{"compound": "Ni3Al", "space_group": "Pm-3m", "system": "interstitial S, most stable site, S next to 6 Ni", "method": "DFT-r2SCAN", "remark": "run without spin, though r2SCAN would give the crystal moments", "Bader charge on S [e]": -0.64, "S Bader volume [Å^3]": 11.3}
{"compound": "Mo2C (dimolybdenum carbide)", "space_group": "Pbcn", "system": "interstitial S (S_i) diffusion, minimum-energy state with S replacing and expelling an C atom, at the highest saddle for diffusion within the (010) plane, 6 Mo and 2 C around S, displaced host C", "method": "DFT-r2SCAN", "Bader charge on S [e]": -1.01, "S Bader volume [Å^3]": 13.6}
{"compound": "zinc-blende GaAs", "space_group": "F-43m", "system": "S on As's site next to interstitial H, charge 0, atom: S with 3 Ga at 2.39 Å, part of the defect", "method": "DFT-r2SCAN", "net Bader charge on S in the ground state [e]": -0.85}